DFT results

When intermetallic Pd2HfGa [Fm-3m] is calculated with DFT-LDA, the formation energy per atom is -0.8 eV/atom.
We ran DFT (PBEsol) on zircon-type europium vanadate and found that its formation energy per atom is -2.8 eV/atom.
When tungsten hexachloride [R-3] is calculated with DFT (PBE), the formation energy per atom is -0.9 eV/atom. Measurements on it find a formation enthalpy of -593.7 kJ/mol (298.15 K).
When zinc-blende beryllium sulphide [F-43m] is calculated with rev-vdW-DF2, the formation energy per atom is -1.2 eV/atom. In the lab, it shows a formation enthalpy of -56 kcal/mol (zincblende, 298.15 K, solution calorimetry).